Relaxed structures from a DFT study of interstitial O near the interface of HfO2/SiO2 on Si(110)

They can include metastable forms and reference structures, such as a clean host or a free molecule. Learned potentials proposed many of the starting structures, and made any amorphous part.

A periodic cell (H4Hf34O131Si122, charge -2), relaxed in r2SCAN:
291
Lattice="10.8885 0 0 0 11.549 0 -0.6497 0.8591 35.8661" pbc="T T T"
Si 2.362 5.772 0.123
Si 7.979 5.963 0.165
Si 6.648 7.924 0.245
Si 2.502 9.806 0.238
Si 6.718 3.904 0.262
Si 1.145 7.842 0.257
Si 7.842 9.977 0.353
Si 1.174 0.158 0.547
Si 6.437 0.329 0.488
Si 8.057 1.988 0.463
Si 2.526 2.067 0.478
Si 1.056 3.876 0.53
Si 3.885 5.908 2.052
Si 5.338 4.027 2.23
Si 9.29 5.935 2.201
Si 5.258 7.858 2.175
Si 10.691 7.865 2.237
Si 3.842 9.756 2.218
Si 9.282 9.799 2.272
Si 10.71 0.125 2.437
Si 5.142 0.162 2.385
Si 3.902 2.141 2.363
Si 9.382 2.057 2.384
Si 10.647 4.013 2.431
Si 2.561 5.949 4.093
Si 6.581 7.853 4.15
Si 6.607 0.149 4.227
Si 7.953 2.084 4.241
Si 6.631 4.04 4.197
Si 7.984 5.963 4.167
Si 1.152 7.854 4.18
Si 2.531 9.761 4.194
Si 7.961 9.768 4.215
Si 1.21 0.156 4.284
Si 2.514 2.129 4.254
Si 1.168 4.056 4.29
Si 5.255 0.176 6.141
Si 3.909 2.116 6.145
Si 5.266 4.043 6.117
Si 3.885 5.955 6.08
Si 9.334 5.967 6.113
Si 5.255 7.867 6.092
Si 10.723 7.87 6.138
Si 3.905 9.79 6.126
Si 9.337 9.787 6.144
Si 10.703 0.172 6.155
Si 9.342 2.107 6.165
Si 10.7 4.047 6.212
Si 6.623 4.043 8.048
Si 7.976 5.978 8.033
Si 6.59 7.881 8.026
Si 1.21 11.732 8.029
Si 6.613 0.192 8.064
Si 2.562 2.121 8.073
Si 7.987 2.119 8.102
Si 1.192 4.041 8.135
Si 2.566 5.954 8.063
Si 1.212 7.893 8.062
Si 2.572 9.812 8.079
Si 7.962 9.798 8.07
Si 9.404 6.004 9.905
Si 10.692 11.727 9.877
Si 3.888 2.139 10.023
Si 9.396 2.123 10.018
Si 5.309 4.031 10.003
Si 3.91 5.934 10.029
Si -0.141 7.924 9.983
Si 5.243 7.89 9.96
Si 9.339 9.818 9.987
Si 5.267 11.752 9.992
Si -0.172 4.077 10.071
Si 3.901 9.829 10.056
Si 2.356 2.18 11.845
Si 6.864 4.034 11.806
Si 8.095 6.017 11.813
Si 6.699 7.894 11.792
Si 1.119 11.737 11.765
Si 1.245 7.888 11.9
Si 6.676 11.78 11.871
Si 8.119 2.067 11.999
Si 2.545 5.959 11.986
Si 8.046 9.831 11.971
Si 2.537 9.86 12.023
Si 1.023 4.087 12.128
Si 5.365 4.124 13.512
Si 5.163 0.482 13.625
Si 3.822 2.37 13.587
Si 5.402 8.038 13.71
Si -0.111 11.741 13.732
Si 4.077 6.04 13.797
Si 9.296 6.031 13.822
Si -0.035 7.808 13.843
Si 4.131 9.963 13.824
Si 9.52 9.71 13.885
Si 9.236 1.923 14.145
Si 10.449 4.02 14.165
O 1.27 11.893 14.674
H 5.887 0.802 14.858
H 8.284 6.238 14.895
O 6.42 8.35 14.955
O 3.276 2.815 15.108
O 5.627 3.973 15.174
O 0.905 7.834 15.225
O 3.504 5.5 15.273
O 8.79 9.355 15.32
O 8.259 1.52 15.426
O 3.983 9.779 15.462
O 0.275 4.274 15.647
Si 4.105 4.057 15.841
Si 7.296 9.27 15.964
O 6.871 10.839 16.063
Si 1.291 11.581 16.259
O 0.493 10.181 16.381
Si 1.004 8.662 16.619
Si 7.646 0.604 16.662
O 2.739 11.425 16.94
O 0.517 1.194 16.998
Si 3.525 10.004 16.99
Si -0.134 4.551 17.19
O 2.503 8.754 17.228
O 9.4 5.442 17.3
O 4.067 3.96 17.415
O 7.191 8.571 17.384
O 6.573 1.425 17.57
O 8.823 11.638 17.637
O 0.042 8.065 17.73
O 10.418 3.202 18
O 1.04 5.318 17.985
O 4.599 10.086 18.191
Si 0.503 1.983 18.397
O 7.093 5.972 18.642
Si 8.682 5.83 18.687
O 1.968 2.377 18.973
O 9.04 7.402 19.143
Si 6.567 1.868 19.153
O 7.334 3.256 19.308
Hf 6.918 8.027 19.26
Si -0.349 8.059 19.291
Hf 3.715 3.829 19.364
Hf 9.137 11.152 19.531
O -0.077 1.071 19.633
Si 1.254 5.564 19.604
O 5.045 2.131 19.749
O 2.84 5.631 19.779
O 4.878 8.098 19.77
Si 4.37 9.689 19.792
O 7.34 0.718 20.047
O 9.074 5.029 20.032
O 0.614 7.004 20.03
O 10.464 9.516 19.979
O 7.777 9.686 19.96
O 2.851 9.95 20.208
O 0.607 4.353 20.448
O 5.068 4.923 20.472
Hf 7.054 4.661 20.705
O 5.365 10.347 20.88
O 6.78 6.829 21.019
Hf 1.639 1.576 21.059
O 3.009 3.087 21.115
Hf 4.578 6.773 21.513
O 9.153 11.349 21.542
O 3.204 0.613 21.781
Hf 10.129 4.599 21.928
Hf 7.044 10.997 21.874
Hf 4.601 2.215 21.96
O 6.415 3.18 22.013
O 0.78 11.322 22.037
O 9.601 7.631 22.053
O 3.166 8.07 22.073
Hf 2.547 10.108 22.224
Hf 10.084 9.558 22.326
O 8.179 5.164 22.414
O 9.353 2.856 22.669
O 5.676 0.707 22.754
O 1 2.332 22.776
O 3.471 5.63 22.799
Hf 7.842 7.227 22.822
O 7.899 9.374 22.763
O 0.524 5.604 22.932
O 1.022 8.859 22.993
O 5.695 7.511 23.12
Hf 10.187 0.971 23.209
Hf 1.808 7.01 23.485
O 8.132 0.813 23.636
Hf 7.469 2.832 23.766
O 3.882 2.898 23.76
O 3.789 10.147 23.817
O 9.942 10.646 23.993
O 6.049 4.612 24.351
Hf 4.09 4.879 24.557
Hf 4.883 8.621 24.643
O 6.245 10.302 24.585
O 8.443 6.656 24.662
Hf 4.958 11.971 24.726
Hf 1.88 2.404 24.757
O 3.398 7.158 24.832
O 0.132 1.344 24.987
O 3.016 0.853 25.187
O 6.398 1.81 25.219
O 2.143 4.376 25.244
O 8.312 3.713 25.336
O 0.768 6.865 25.322
Hf 8.17 10.705 25.325
O 9.283 9.123 25.784
Hf 7.218 5.44 25.87
O 5.963 7.077 25.904
Hf 9.835 7.352 26.11
O 8.879 0.756 26.458
O 4.031 5.397 26.621
O 4.6 9.132 26.618
O 4.903 11.591 26.67
O 1.506 2.105 26.862
Hf 1.852 5.752 26.861
Hf 7.67 2.451 27.013
O 4.151 2.562 27.087
O 7.312 10.253 27.078
Hf -0.037 12.101 27.065
O 6.41 4.163 27.236
O 8.576 6.194 27.287
O 1.71 10.858 27.29
Hf 3.211 0.861 27.446
Hf 4.627 7.265 27.455
O 0.26 4.832 27.624
O 2.608 7.537 27.694
O -0.005 7.666 27.789
O 8.962 3.412 28.037
Hf 5.659 10.25 27.988
Hf 4.6 4.018 28.274
Hf 1.237 9.074 28.267
O 2.609 4.513 28.443
O 10.367 10.428 28.379
O 6.645 1.603 28.55
O -0.163 1.537 28.672
Hf 1.083 3.111 28.668
Hf 9.414 5.201 28.872
O 5.482 8.453 28.944
O 5.077 5.954 28.981
O 4.189 11.388 29.088
O 2.607 1.854 29.331
O 8.04 11.316 29.635
Si 9.472 10.571 29.735
Si 7.219 1.123 29.987
O 7.851 4.698 30.1
O 9.1 9.085 30.148
O 0.047 4.119 30.168
O 1.701 8.966 30.151
O 4.766 3.216 30.297
O 9.659 6.597 30.369
Hf 4.048 1.116 30.619
Hf 5.426 7.093 30.594
O 8.225 2.164 30.693
O -0.505 11.305 30.862
O 5.973 0.784 30.956
Si 8.817 7.776 31.028
O 7.232 7.498 31.151
Si 8.013 3.659 31.295
O 3.98 8.213 31.304
Si 2.403 8.376 31.488
Si -0.036 3.721 31.741
Si 5.154 3.942 31.73
O 4.864 5.499 31.722
O 0.371 2.15 31.806
O 1.731 6.949 31.902
Si -0.276 12.248 32.127
O 6.678 3.656 32.217
O 9.327 3.947 32.242
O 3.209 11.735 32.155
O 1.051 4.535 32.645
O 9.234 8.234 32.554
O 4.237 3.029 32.776
O 2.13 9.349 32.756
O 9.204 0.903 32.915
Si 1.255 6.065 33.145
Si 2.253 10.907 33.143
O 0.759 11.519 33.131
O -0.186 6.478 33.75
Si 9.596 7.619 33.966
Si 4.256 2.981 34.395
O 2.262 6.276 34.446
Si 8.925 1.045 34.477
O 8.332 6.936 34.738
O 2.728 10.911 34.724
O 8.098 2.387 34.889
O 2.731 2.983 34.936
O 5.023 4.329 34.918
H 5.077 8.79 34.936
O 10.238 8.767 34.933
O 8.163 11.233 34.948
O 4.968 1.628 34.972
O -0.543 1.213 35.203
H -0.563 4.522 35.286

A periodic cell (H4Hf34O131Si122, charge -2), relaxed in r2SCAN:
291
Lattice="10.8885 0 0 0 11.549 0 -0.6497 0.8591 35.8661" pbc="T T T"
Si 2.334 5.831 0.149
Si 6.675 3.912 0.242
Si 7.94 5.987 0.151
Si 6.6 7.937 0.237
Si 1.127 7.898 0.332
Si 2.507 9.835 0.253
Si 7.801 9.985 0.327
Si 8.028 2.002 0.448
Si 6.408 0.34 0.495
Si 2.461 2.086 0.483
Si 1.025 3.923 0.513
Si 1.141 0.159 0.559
Si 3.857 5.929 2.066
Si 5.306 4.042 2.223
Si 9.251 5.949 2.194
Si 5.231 7.875 2.179
Si 3.83 9.778 2.229
Si 10.652 7.882 2.277
Si 9.245 9.812 2.254
Si 10.67 0.136 2.439
Si 5.117 0.187 2.395
Si 9.349 2.073 2.373
Si 3.861 2.159 2.356
Si 10.613 4.031 2.416
Si 2.527 5.956 4.098
Si 6.553 7.862 4.147
Si 6.578 0.165 4.232
Si 7.924 2.098 4.234
Si 6.595 4.048 4.192
Si 7.949 5.969 4.161
Si 1.122 7.862 4.2
Si 2.498 9.771 4.189
Si 7.925 9.78 4.201
Si 1.175 0.165 4.28
Si 2.478 2.138 4.25
Si 1.132 4.065 4.28
Si 5.22 0.18 6.139
Si 10.666 0.174 6.146
Si 3.872 2.118 6.14
Si 5.229 4.043 6.109
Si 3.851 5.956 6.08
Si 9.299 5.966 6.105
Si 5.219 7.868 6.083
Si 10.684 7.871 6.142
Si 3.873 9.792 6.114
Si 9.301 9.79 6.13
Si 9.309 2.11 6.156
Si 10.666 4.048 6.203
Si 6.583 4.035 8.038
Si 7.937 5.967 8.02
Si 6.556 7.873 8.013
Si 1.175 11.726 8.016
Si 2.525 2.115 8.065
Si 7.949 2.115 8.088
Si 1.157 4.034 8.125
Si 2.529 5.947 8.06
Si 1.175 7.886 8.055
Si 2.535 9.806 8.06
Si 7.924 9.793 8.055
Si 6.577 11.737 8.06
Si 9.366 5.982 9.889
Si 5.206 7.873 9.943
Si 10.651 11.717 9.856
Si 3.848 2.127 10.016
Si 9.356 2.111 9.998
Si 5.268 4.016 9.991
Si 3.872 5.919 10.024
Si 10.702 7.905 9.963
Si 3.866 9.814 10.027
Si 9.302 9.805 9.969
Si 5.226 11.742 9.985
Si 10.683 4.06 10.06
Si 1.081 11.724 11.737
Si 2.326 2.162 11.846
Si 6.818 4.01 11.793
Si 8.056 5.985 11.793
Si 6.67 7.866 11.765
Si 1.2 7.856 11.868
Si 7.997 9.816 11.943
Si 6.628 11.762 11.868
Si 8.077 2.048 11.974
Si 2.512 5.934 11.987
Si 2.477 9.833 11.965
Si 0.988 4.066 12.12
Si 5.333 4.088 13.514
Si 5.104 0.425 13.62
Si 3.79 2.335 13.598
Si 5.364 8.005 13.669
Si 4.059 9.905 13.741
Si -0.15 11.715 13.698
Si 4.044 6.003 13.803
Si 9.248 5.998 13.805
Si -0.104 7.784 13.787
Si 9.468 9.693 13.841
Si 9.205 1.902 14.104
Si 10.419 3.998 14.158
O 1.23 11.866 14.643
H 5.802 0.669 14.883
H 8.243 6.215 14.884
O 6.362 8.364 14.916
O 3.254 2.784 15.122
O 5.607 3.938 15.174
O 0.822 7.812 15.174
O 3.49 5.468 15.289
O 8.75 9.333 15.283
O 8.213 1.479 15.366
O 3.842 9.651 15.361
O 0.25 4.239 15.639
Si 4.091 4.022 15.856
Si 7.266 9.231 15.943
O 6.851 10.798 16.106
Si 1.264 11.549 16.224
O 0.429 10.168 16.355
Si 7.631 0.59 16.63
Si 0.898 8.631 16.567
Si 3.439 9.889 16.896
O 2.718 11.344 16.88
O 0.552 1.184 16.987
Si -0.116 4.517 17.192
O 2.392 8.676 17.188
O 9.412 5.392 17.331
O 7.172 8.464 17.329
O 4.064 3.91 17.433
O 6.56 1.445 17.509
O 8.837 11.671 17.595
O -0.088 8.038 17.66
O 10.454 3.174 18.022
O 1.077 5.286 17.962
O 4.527 9.904 18.08
Si 0.535 1.948 18.398
O 7.08 5.909 18.618
Si 8.665 5.762 18.706
O 1.992 2.333 18.993
Si 6.563 1.838 19.1
O 9.011 7.336 19.169
Hf 6.883 7.948 19.206
Si 10.501 8.022 19.241
O 7.346 3.207 19.322
Hf 3.716 3.75 19.389
Hf 9.168 11.153 19.476
O -0.046 1.016 19.616
Si 1.289 5.56 19.579
O 5.063 2.071 19.746
O 4.807 7.905 19.662
Si 4.257 9.476 19.656
O 2.874 5.582 19.793
O 7.777 9.656 19.802
O 7.318 0.641 19.928
O 0.647 7.014 19.947
O 10.438 9.483 19.926
O 9.053 4.977 20.063
O 2.776 9.806 20.146
O 0.624 4.382 20.451
O 5.088 4.807 20.519
O 5.302 10.138 20.686
Hf 7.067 4.564 20.765
O 6.764 6.753 20.996
Hf 1.682 1.468 21.074
O 3.065 2.962 21.135
Hf 4.584 6.679 21.488
O 9.086 11.351 21.5
Hf 6.957 10.802 21.581
O 3.239 12.036 21.776
Hf 10.154 4.616 21.938
Hf 4.685 2.104 21.985
O 9.631 7.546 22.021
O 3.156 7.975 22.037
O 0.776 11.215 21.995
O 6.484 3.083 22.088
Hf 10.082 9.498 22.231
Hf 2.563 10.003 22.19
O 8.195 5.124 22.483
O 7.822 9.256 22.513
O 5.734 12.018 22.611
O 9.447 2.851 22.653
O 1.06 2.207 22.801
O 3.516 5.566 22.804
Hf 7.842 7.197 22.786
O 0.57 5.561 22.987
O 1.02 8.799 22.977
O 5.692 7.43 23.122
Hf 10.166 0.914 23.201
Hf 1.859 6.968 23.494
O 3.871 2.876 23.705
O 3.856 10.022 23.771
Hf 7.551 2.894 23.911
O 9.777 10.515 23.873
O 8.316 0.968 23.985
O 6.189 4.665 24.417
Hf 4.189 4.799 24.534
Hf 1.957 2.327 24.731
O 8.498 6.898 24.687
Hf 4.966 8.548 24.679
O 6.367 10.19 24.674
Hf 5.038 11.824 24.681
O 6.158 1.88 24.877
O 3.439 7.066 24.859
O 0.233 1.137 24.973
O 3.114 0.807 25.177
O 2.221 4.316 25.207
O 0.813 6.931 25.362
Hf 8.254 10.777 25.468
O 8.458 3.713 25.57
Hf 7.317 5.541 25.954
O 6.023 7.115 25.972
Hf 9.917 7.574 26.07
O 9.694 9.47 26.065
O 8.907 0.806 26.556
O 4.164 5.335 26.593
O 4.571 9.116 26.642
O 5.02 11.577 26.656
Hf 2.011 5.705 26.76
O 1.576 2.054 26.875
Hf 0.003 12.133 27.003
O 4.22 2.53 27.197
O 8.694 6.421 27.239
O 7.381 10.202 27.189
O 6.594 4.291 27.321
O 1.769 10.842 27.285
Hf 3.297 0.826 27.418
Hf 8.308 2.761 27.443
O 0.371 4.891 27.547
Hf 4.639 7.246 27.511
O 2.596 7.517 27.659
O -0.056 7.639 27.95
Hf 5.671 10.174 28.006
O 10.32 2.082 28.195
Hf 4.821 3.994 28.294
Hf 1.278 9.092 28.261
O 2.688 4.452 28.351
O 6.814 1.946 28.544
O -0.4 10.621 28.478
O 8.873 4.165 28.636
Hf 1.175 3.198 28.686
Hf 9.867 5.795 28.834
O 5.595 8.359 28.925
O 4.895 5.928 29.03
O 4.271 11.417 29.077
O 2.491 1.772 29.375
O 8.221 11.673 29.663
Si 9.562 10.799 29.799
Si 7.262 1.386 30.008
O 1.85 8.999 30.092
O 0.262 4.388 30.164
O 9.127 9.345 30.252
O 4.738 3.241 30.355
O 7.109 5.215 30.536
O 9.529 6.829 30.511
Hf 4.067 1.16 30.615
O 8.114 2.565 30.702
Hf 5.596 6.874 30.67
O -0.341 11.544 30.847
O 6.016 0.889 30.887
Si 8.737 8.072 31.156
O 7.16 7.893 31.296
O 4.082 8.095 31.257
Si 7.791 4.029 31.371
Si 2.538 8.396 31.453
Si -0.091 3.977 31.704
O 0.251 2.39 31.808
Si 5.092 3.958 31.831
O 4.707 5.494 31.89
O 1.725 7.051 31.902
O 9.256 4.34 32.073
Si -0.218 0.887 32.162
O 3.33 11.787 32.188
O 6.587 3.652 32.435
O 0.966 4.688 32.721
O 9.232 8.485 32.663
O 2.214 9.442 32.663
O 4.145 2.988 32.797
O 9.224 0.957 32.903
Si 2.317 10.977 33.131
O 0.875 11.719 33.112
Si 1.248 6.215 33.175
O -0.174 6.682 33.787
Si 9.571 7.772 34.034
Si 4.187 2.962 34.413
Si 8.888 1.046 34.464
O 2.26 6.395 34.473
O 8.312 7.01 34.74
O 2.726 10.906 34.73
O 8.105 2.408 34.892
O 2.66 2.963 34.943
O 4.94 4.316 34.945
H 5.02 8.801 34.936
O 8.072 11.252 34.885
O 4.911 1.619 34.995
O 10.175 8.887 35.057
O -0.589 1.129 35.219
H -0.59 4.598 35.259

A periodic cell (H4Hf34O131Si122), relaxed in r2SCAN:
291
Lattice="10.8885 0 0 0 11.549 0 -0.6497 0.8591 35.8661" pbc="T T T"
Si 2.368 5.839 0.135
Si 7.985 5.989 0.239
Si 6.675 7.963 0.248
Si 2.5 9.856 0.249
Si 6.726 3.944 0.292
Si 1.15 7.896 0.305
Si 7.872 10.02 0.335
Si 2.56 2.122 0.43
Si 1.189 0.223 0.526
Si 6.463 0.363 0.491
Si 8.069 2.034 0.486
Si 1.078 3.928 0.508
Si 3.899 5.952 2.054
Si 5.332 4.059 2.236
Si 9.306 5.966 2.244
Si 5.275 7.899 2.173
Si 3.858 9.795 2.214
Si 3.904 2.173 2.345
Si 10.696 7.901 2.271
Si 9.301 9.841 2.261
Si 5.156 0.2 2.379
Si 10.732 0.167 2.425
Si 9.4 2.093 2.394
Si 10.67 4.045 2.422
Si 2.572 5.978 4.097
Si 6.618 0.18 4.226
Si 7.964 2.114 4.246
Si 2.525 2.153 4.247
Si 6.636 4.065 4.202
Si 7.989 5.987 4.192
Si 1.168 7.883 4.197
Si 6.595 7.885 4.152
Si 2.545 9.789 4.192
Si 7.973 9.801 4.206
Si 1.223 0.182 4.281
Si 1.185 4.082 4.287
Si 5.265 0.197 6.141
Si 3.918 2.134 6.143
Si 5.273 4.06 6.122
Si 3.899 5.976 6.083
Si 9.344 5.985 6.128
Si 5.266 7.888 6.095
Si 10.729 7.89 6.147
Si 3.918 9.811 6.125
Si 9.346 9.808 6.14
Si 10.711 0.191 6.151
Si 9.353 2.127 6.168
Si 10.711 4.066 6.21
Si 1.217 0.194 8.028
Si 7.983 5.986 8.043
Si 6.601 7.891 8.031
Si 6.624 0.205 8.063
Si 2.567 2.132 8.071
Si 7.995 2.13 8.105
Si 1.202 4.052 8.135
Si 6.631 4.053 8.055
Si 2.574 5.965 8.065
Si 1.22 7.904 8.065
Si 2.579 9.823 8.075
Si 7.969 9.81 8.068
Si 9.41 6.004 9.915
Si 10.699 11.731 9.879
Si 3.893 2.141 10.024
Si 9.404 2.127 10.02
Si 5.313 4.032 10.009
Si 3.917 5.936 10.033
Si -0.137 7.925 9.982
Si 5.25 7.89 9.966
Si 3.912 9.831 10.047
Si 9.347 9.82 9.985
Si 5.272 11.757 9.989
Si -0.165 4.079 10.072
Si 6.86 4.027 11.819
Si 8.096 6.006 11.819
Si 6.702 7.885 11.803
Si 1.131 11.733 11.765
Si 2.368 2.175 11.855
Si 1.253 7.882 11.894
Si 6.679 11.779 11.868
Si 8.123 2.064 11.999
Si 2.549 5.95 11.991
Si 8.042 9.828 11.963
Si 2.543 9.854 12.006
Si 1.032 4.079 12.13
Si 5.371 4.111 13.539
Si 5.171 0.466 13.627
Si 3.828 2.354 13.607
Si 5.393 8.013 13.716
Si -0.105 11.712 13.728
Si 4.068 6.019 13.81
Si 9.299 6.007 13.825
Si -0.046 7.79 13.819
Si 4.13 9.947 13.799
Si 9.509 9.689 13.869
Si 9.251 1.901 14.134
Si 10.461 4 14.167
O 1.265 11.846 14.7
H 5.895 0.774 14.864
H 8.302 6.221 14.912
O 6.379 8.305 15.003
O 3.28 2.789 15.139
O 5.627 3.964 15.212
O 0.879 7.814 15.218
O 3.495 5.486 15.298
O 8.776 9.327 15.314
O 8.284 1.477 15.434
O 3.93 9.77 15.439
O 0.284 4.242 15.669
Si 4.099 4.043 15.851
Si 7.291 9.232 15.957
O 6.857 10.795 16.088
Si 1.27 11.542 16.277
O 0.457 10.152 16.432
Si 7.641 0.568 16.638
Si 0.978 8.628 16.606
O 0.498 1.161 17.022
Si 3.49 9.953 16.963
O 2.707 11.377 16.992
Si -0.113 4.518 17.202
O 2.476 8.701 17.221
O 9.426 5.417 17.341
O 4.046 3.946 17.442
O 7.21 8.549 17.406
O 6.566 1.397 17.549
O 0.024 8.012 17.729
O 8.791 11.6 17.665
O 10.416 3.186 18.042
O 1.072 5.264 18.024
O 4.571 9.985 18.175
Si 0.475 1.945 18.411
Si 8.677 5.793 18.702
O 7.082 5.91 18.665
O 1.94 2.337 19.014
Si 6.56 1.807 19.123
O 9.016 7.365 19.164
Hf 6.896 7.966 19.234
O 7.352 3.176 19.333
Si 10.523 8.016 19.276
Hf 3.669 3.773 19.36
Hf 9.129 11.114 19.531
Si 1.259 5.545 19.632
O -0.106 1.028 19.655
O 5.035 2.081 19.728
O 4.841 7.964 19.742
Si 4.297 9.541 19.737
O 2.844 5.6 19.863
O 7.287 0.631 20.031
O 0.59 6.974 20.049
O 10.419 9.456 20.005
O 7.739 9.618 20.018
O 9.043 5.019 20.077
O 2.781 9.782 20.177
O 0.599 4.353 20.499
O 5.057 4.833 20.484
Hf 7.035 4.584 20.698
O 5.279 10.198 20.85
Hf 1.638 1.501 21.052
O 6.749 6.752 21.053
O 3.019 3.001 21.156
Hf 4.567 6.676 21.489
O 9.09 11.278 21.563
O 3.205 12.043 21.697
Hf 6.965 10.829 21.762
Hf 4.638 2.077 21.883
Hf 10.121 4.715 21.931
O 6.419 3.079 22.02
O 0.755 11.229 22.001
O 9.546 7.48 22.098
O 3.165 7.983 22.12
Hf 2.507 10.032 22.173
Hf 10.042 9.453 22.308
O 8.088 5.039 22.499
O 5.676 0.56 22.711
O 9.47 2.914 22.659
O 1.046 2.176 22.826
O 7.877 9.288 22.819
O 3.528 5.545 22.864
Hf 7.764 7.139 22.87
O 0.577 5.575 22.992
O 0.984 8.78 22.976
O 5.659 7.46 23.146
Hf 10.153 0.904 23.169
Hf 1.846 6.983 23.508
O 8.182 0.946 23.692
Hf 7.615 2.952 23.694
O 3.954 2.696 23.777
O 3.746 10.127 23.791
O 9.901 10.581 23.958
O 6.111 4.556 24.41
Hf 4.129 4.648 24.52
Hf 4.818 8.6 24.618
O 6.186 10.26 24.568
O 8.423 6.559 24.717
Hf 4.89 11.936 24.671
Hf 1.824 2.289 24.751
O 3.34 7.158 24.928
O 0.069 1.252 24.998
O 2.947 0.751 25.206
O 6.389 1.81 25.21
O 2.153 4.263 25.203
Hf 8.131 10.546 25.25
O 0.743 6.847 25.374
O 8.356 3.644 25.476
O 9.341 9.051 25.79
Hf 7.181 5.421 25.993
O 5.973 7.07 25.96
Hf 9.803 7.259 26.111
O 8.774 12.124 26.402
O 4.077 5.321 26.564
O 4.523 9.131 26.594
O 4.897 11.595 26.631
Hf 1.914 5.703 26.732
Hf 7.524 2.252 26.786
O 1.417 2.017 26.892
O 7.269 10.098 27.013
Hf -0.162 12.103 27.004
O 4.083 2.52 27.073
O 6.478 4.026 27.301
O 8.58 6.117 27.342
O 1.58 10.837 27.276
Hf 3.148 0.8 27.437
Hf 4.555 7.266 27.419
O 0.25 4.938 27.566
O 9.884 2.554 27.746
O 2.491 7.49 27.665
Hf 5.632 10.231 27.944
O -0.239 7.593 27.996
Hf 4.594 3.99 28.23
Hf 1.112 9.041 28.252
O 2.566 4.459 28.356
O 10.277 10.46 28.396
O 6.653 1.58 28.465
Hf 1.031 3.176 28.587
O -0.503 1.583 28.764
O 5.039 5.942 28.934
O 5.408 8.443 28.897
Hf 9.771 5.732 28.997
O 4.158 11.402 29.055
O 2.454 1.801 29.296
O 7.931 11.294 29.623
O 8.249 4.657 29.705
Si 9.393 10.611 29.764
Si 7.161 1.14 29.942
O 0.144 4.285 30.11
O 1.661 8.997 30.085
O 4.646 3.241 30.225
O 9.043 9.143 30.244
O 8.21 2.2 30.545
Hf 3.967 1.143 30.59
Hf 5.346 7.121 30.564
O 9.75 6.769 30.669
O 10.313 11.427 30.815
O 5.909 0.882 30.909
Si 8.106 3.746 31.026
O 7.192 7.429 31.088
Si 8.73 7.896 31.199
O 3.954 8.317 31.245
Si 2.374 8.437 31.451
Si 5.11 4.009 31.629
O 4.697 5.542 31.641
O 0.362 2.243 31.685
Si -0.004 3.825 31.689
O 6.714 3.929 31.816
O 1.752 6.99 31.843
Si -0.307 0.812 32.095
O 9.328 4.031 32.075
O 3.183 11.77 32.128
O 1.035 4.622 32.636
O 4.371 3.051 32.747
O 8.982 8.392 32.721
O 2.048 9.418 32.686
O 9.192 1.051 32.888
Si 1.236 6.168 33.125
Si 2.208 10.962 33.128
O 0.737 11.618 33.064
O -0.226 6.627 33.615
Si 9.552 7.699 34.047
Si 4.321 3.027 34.384
O 2.224 6.386 34.419
Si 8.928 1.127 34.473
O 2.684 10.939 34.69
O 8.381 6.907 34.834
O 8.109 2.47 34.891
O 2.781 3.046 34.883
O 5.089 4.379 34.884
H 5.113 8.805 34.929
O 8.168 11.305 34.908
O 5.006 1.666 34.958
O 10.234 8.834 34.979
O -0.523 1.262 35.166
H -0.527 4.618 35.242
